Computed values

Crystal & Space group & Case & Theory & Remark & E(ε) − E(0) [meV/atom] \\
\hline
Al4S2SeTe & P3m1 & (0001)-plane biaxial strain: +0.5% & DFT-PBE & doubtful: it includes the strain energy of another functional's geometry & -1.768 \\